DFT results

When triclinic SiAsS [#2] is calculated with HSE06+D3, the calculated VBM–CBM gap is 2.0 eV.
When the tetragonal SrRhNiGa2 (100) surface [#119] (film 8.2 angstroms in thickness) is calculated with GGA-PBEsol, the DOS within ~0.2 eV of EF is 0.566 states/eV per atom.
When Li2BaMg2Si2 [R-3m] is calculated with HSE, the calculated VBM–CBM gap is 0.0 eV.
When MgSnSi2O6 [R3] is calculated with HSE06+D3, the calculated Eg (direct) is 4.266 eV and the orientationally averaged effective hole mass (harmonic average) is 1.341 m_e.
We ran r²SCAN on orthorhombic Al5N2AsSb2 [#44] and found that its atomic volume is 17 Å^3/atom.
When a neutral O vacancy (5-fold site) in tetragonal Ba2AgSbO6 [#87] (supercell of 50 atoms) is calculated with HSE, the calculated largest energy gap near the Fermi level is 1.228 eV and the calculated electronic gap between occupied and empty levels is 0.443 eV.
When Tl substituting for In in Mg4Pd3In [P4/mmm] (12.5% Tl) is calculated with GGA-PBEsol, the DOS within ~0.4 eV of EF is 0.343 states/eV per atom.
When the orthorhombic Cu5In (100) surface [#65] (film 3.8 angstroms in thickness) is calculated with vdW-DF-C09 (remark: doubtful: it includes the strain energy of another functional's geometry), the surface energy is 1.8 J/m^2.
When cubic Rh4InSe8 [#216] is calculated with GGA-PBEsol, the atomic volume is 22 Å^3/atom.
We ran r2SCAN+rVV10 on orthorhombic Ti2Cr2GaS8 [#44] and found that its DOS within ~0.4 eV of EF is 0.117 states/eV per atom, its spin polarization near the Fermi level is 60.37 % and its highest spin moment of any atom is 2.798 μ_B.
We ran HISS on the rhombohedral zinc selenide (11-20) surface [#160] (film 6.0 angstroms in thickness) and found that its calculated VBM–CBM gap is 3.5 eV. As measured, bulk ZnSe (zincblende, F-43m) has a band gap of 2.82 eV (direct).
We ran MS-B86bl on the tetragonal LuCo2Ge2 (100) surface [#139] (film 7.7 angstroms in thickness) and found that its WF is 4.2 eV.